compound	space group	system	functional	wavenumber of the lowest-lying optical phonon at the Brillouin zone centre (negative if imaginary) [cm^-1]
CuNiPdSn	Pmmm	+3.6% shear strain between [001] and [010]	HSE06	114.1